DFT results

- Al (space group Fm-3m), random substitution of aluminum by indium, 25.0 defects per 100 lattice sites: PBEsol (remark: a cell changed shape, which a film might not allow) smallest nearest-neighbour separation between indium atoms 2.90 Å, minimum In–Al nearest-neighbor distance 2.85 Å, smallest nearest-neighbour separation between aluminum atoms 2.68 Å